Within PBEsol, a (11-20)-oriented rhombohedral AlZn3 surface (space group No. 166) (7.0 Å film) is found to have a surface formation energy of 0.95 J m⁻².
Within LDA, a (001)-oriented orthorhombic Al6Ga2Co surface (space group No. 71) (12.5 Å film) is found to have a DOS within ~0.2 eV of EF of 0.420 states/eV per atom.
Within SCAN+rVV10, a neutral Ti-on-Si antisite in TiSiO4 (space group P-421m) (48-atom cell, from the pure elements) (remark: doubtful: it includes the strain energy of another functional's geometry) is found to have a formation enthalpy of -1.38 eV.
Within HSE06, a neutral S vacancy defect (site 1 of 3) in rhombohedral Sn3TiS7Se (space group No. 160) (24-atom cell) is found to have a calculated largest energy gap near the Fermi level of 0.595 eV and a calculated HOMO-LUMO energy gap ΔEHL of 0.595 eV.
Within PBEsol, a neutral Cd self-interstitial in monoclinic Hg2CdSeTe2 (space group No. 8) (36-atom cell) is found to have a maximum host-atom displacement of 0.153 angstrom.
A neutral N vacancy defect (site 1 of 4) in orthorhombic ordered Ga0.75Al0.25N (space group No. 42) (32-atom cell, from the pure elements) was studied in LDA (remark: doubtful: it includes the strain energy of another functional's geometry), where its formation enthalpy equals 4.63 eV.
Within PBEsol, a (010)-cut slab of Li2KSb (about 14 Å thick (on the ordered crystal's own axes), with In for the outermost Li) is found to have an average nearest-neighbour interatomic distance of 2.987 angstrom, a distance between the outermost atomic planes of 14.35 angstrom and a distance from a substituent to the closest unsubstituted atom of the slab of 3.102 angstrom.
Neutral antisite Mg on the Ga sublattice in tetragonal AlGa2LaMg (space group No. 119) (25-atom cell, from the pure elements) was studied in PBEsol, where its formation enthalpy equals 1.10 eV.
Within HSE06+D3(BJ), Au at the Nb position in 1T-NbS2 (space group No. 164) (1 in 9) is found to have a DOS within ~0.4 eV of EF of 0.305 states/eV per atom.
a (100)-oriented orthorhombic Zr2Hf2CN surface (space group No. 65) (15.1 Å film) was studied in PET-OMat-S (machine-learned potential), where its surface formation energy equals 1.72 J m⁻².
a (001)-oriented monoclinic Cu2AuPd2 surface (space group No. 12) (4.3 Å film) was studied in PBEsol, where its DOS within ~0.2 eV of EF equals 0.673 states/eV per atom.
Within r2SCAN, a neutral La vacancy defect in rhombohedral MoLa3O6 (space group No. 148) (40-atom cell) (remark: not the ground state) is found to have a net μ_spin per cell of 9 μ_B and a highest spin moment of any atom of 1.712 μ_B.
a (110)-oriented tetragonal Al3Rh2Nb surface (space group No. 123) (10.4 Å film) was studied in PBEsol, where its DOS within ~0.2 eV of EF equals 0.597 states/eV per atom.
orthorhombic IrFe5 (space group No. 65) was studied in PBEsol+SOC, where its DOS within ~0.2 eV of EF equals 0.921 states/eV per atom, its highest spin moment of any atom equals 2.478 μ_B and its largest magnitude of the atomic orbital moment μL equals 0.091 μ_B.
Within r2SCAN, Na at the Ta position in wolframite-type TaGaO4 (space group No. 13) (1 in 8) (remark: doubtful) is found to have a net μ_spin per cell of 4 μ_B.
rhombohedral Au2Nb3Zr3 (space group No. 155) was studied in MACE-MPA-0 (machine-learned potential), where its formation energy equals -0.19 eV atom⁻¹.
Within HSE06, a (11-20)-oriented rhombohedral TlAsF6 surface (space group No. 148) (7.6 Å film) is found to have an ionization potential (IP) of 9.99 eV.
Within r2SCAN+rVV10, Hg at the Ga position in orthorhombic GaLaO3 (space group No. 62) (1 in 8) is found to have a calculated largest energy gap near the Fermi level of 2.787 eV and a calculated HOMO-LUMO energy gap ΔEHL of 0.399 eV. Experiment gives undoped GaLaO3 (orthorhombic perovskite, Pnma) a band gap of 4.4 eV.
Within r2SCAN, a (0001)-oriented hexagonal Ti3AsSe3 surface (space group No. 176) (3.5 Å film) is found to have an electron affinity (EA) of 4.69 eV.
Within r2SCAN, Sn at the As position in triclinic H2CuFe2As2O10 (space group No. 2) (1 in 4) (remark: not the ground state) is found to have a calculated largest energy gap near the Fermi level of 0.504 eV and a calculated HOMO-LUMO energy gap ΔEHL of 0.233 eV.
Sc3CP (space group Cmcm) was studied in r2SCAN, where its cell parameter a equals 3.522 angstrom, its unit cell dimension b equals 11.07 angstrom, its unit-cell parameter c equals 8.531 angstrom, its theoretical density equals 3.551 g/cm3, its average nearest-neighbour interatomic distance equals 2.363 angstrom and its minimum nearest-neighbour distance equals 2.258 angstrom.
A neutral Hf vacancy defect (site 1 of 2) in trigonal NbTa2Hf3C6 (space group No. 164) (36-atom cell, from the pure elements) was studied in r2SCAN+D3(BJ)+SOC (remark: doubtful: it includes the strain energy of another functional's geometry), where its formation enthalpy equals 6.88 eV.
Within HSE06, orthorhombic NaGe6 (space group No. 63) is found to have an atomic volume of 22.4 Å³/atom.
Within SCAN, a (11-20)-oriented rhombohedral ordered ZnS0.5Te0.5 surface (space group No. 160) (8.1 Å film) is found to have an electron affinity (EA) of 3.47 eV.